crystal	case	theory	remark	core-level S 2p3/2 binding-energy shift (relative to S bonded to 2 H in gaseous H2S) [eV]
low-cristobalite SiO₂ (101) facet terminated by single silanols at 4.9/nm²	S atom (in C7H12HfNS; bonded to H and Hf; accepting an H bond from O, donating an H bond to O) of the adsorbed product of the step O-Hf(C5H5)(NMe2)2* + H2S → O-Hf(C5H5)(NMe2)(SH)* + HNMe2 (earlier: HfCp(NMe2)3 binds at O-H and loses NMe2 as HNMe2), areal coverage of 0.61 per square nanometer	HSE06 ΔSCF on r2SCAN+rVV10 geometries	not checked against measurements; the product may have lower forms	-2.30